Calculated properties

PET-OMat-S (machine-learned potential) predicts that Li2Ni3Ga (space group R-3m) (+2% biaxial strain in the (10-10) plane) has an energy relative to the unstrained cell of 5.766 meV/atom and a mean in-plane stress, positive in tension of 3.447 GPa.
GGA-PBEsol gives MgGeN2 (space group P3m1) (+1.5% uniaxial strain along [0001]) an energy relative to the unstrained cell of 2.042 meV/atom and a uniaxial stress, positive in tension of 3.783 GPa.
GGA-PBEsol gives ScBi2GaO6 (space group R3) (-1% uniaxial strain along [0001]) an energy relative to the unstrained cell of 0.666 meV/atom and a uniaxial stress, positive in tension of -1.346 GPa.
GGA-PBE predicts that YHf2Ta (space group Pmm2) (-2.4% biaxial strain in the (001) plane, other dimensions held) (remark: doubtful) has an energy relative to the unstrained cell of 21.02 meV/atom.
MACE-MPA-0 (machine-learned potential) gives a sheet of GeCrTe3 (+1% biaxial strain in its plane) an energy relative to the unstrained cell of 1.704 meV/atom and a mean in-plane stress, positive in tension of 0.639 N/m.
r²SCAN predicts that β-Si3N4 (space group P63/m) (-2.4% biaxial strain in the (0001) plane) has an energy relative to the unstrained cell of 22.52 meV/atom and a mean in-plane stress, positive in tension of -14.76 GPa.
PET-OMAD-S+D3(BJ) (machine-learned potential) gives In2Ga2SeTe3 (space group Fmm2) (-0.75% biaxial strain in the (001) plane) an energy relative to the unstrained cell of 0.817 meV/atom and a mean in-plane stress, positive in tension of -0.677 GPa.
PET-MAD-S 1.6 (machine-learned potential) gives SnSi5 (space group P3m1) (+3.6% shear strain between [0001] and [11-20]) an energy relative to the unstrained cell of 3.417 meV/atom and a shear stress of 1.403 GPa.
rigid-ion Morse (force field) predicts that BaSrTi2O6 (space group P4/mmm) (+1.2% uniaxial strain along [100]) has an energy relative to the unstrained cell of 1.316 meV/atom and a uniaxial stress, positive in tension of 2.820 GPa.
PET-OMat-S (machine-learned potential) gives Ba2LaSbO6 (space group R-3) (-1% biaxial strain in the (0001) plane) an energy relative to the unstrained cell of 1.922 meV/atom and a mean in-plane stress, positive in tension of -1.855 GPa.
PET-MAD-S 1.6 (machine-learned potential) predicts that Ag2CuIn (space group P3m1) (-1.5% biaxial strain in the (0001) plane) has an energy relative to the unstrained cell of 2.892 meV/atom and a mean in-plane stress, positive in tension of -1.800 GPa.
PET-OMat-S (machine-learned potential) gives CoAuIn2 (space group Cmmm) (+2% biaxial strain in the (100) plane) an energy relative to the unstrained cell of 5.237 meV/atom and a mean in-plane stress, positive in tension of 2.068 GPa.
r²SCAN predicts that CoPd3Cu2Sn6 (space group P-3m1) (-3% uniaxial strain along [0001]) has an energy relative to the unstrained cell of 6.408 meV/atom and a uniaxial stress, positive in tension of -4.151 GPa.
PET-MAD-S 1.6 (machine-learned potential) gives LaRu2Cd2B (space group P4/mmm) (+4.5% biaxial strain in the (001) plane, other dimensions held) an energy relative to the unstrained cell of 61.61 meV/atom and a mean in-plane stress, positive in tension of 10.88 GPa.
RPBE gives Mg3ZnS4 (space group Pm-3m) (-2.25% biaxial strain in the (001) plane, other dimensions held) an energy relative to the unstrained cell of 10.95 meV/atom and a mean in-plane stress, positive in tension of -4.467 GPa.
MACE-MPA-0 (machine-learned potential) gives SnGeO4 (space group Cmmm) (+0.75% biaxial strain in the (001) plane) an energy relative to the unstrained cell of 1.143 meV/atom and a mean in-plane stress, positive in tension of 2.169 GPa.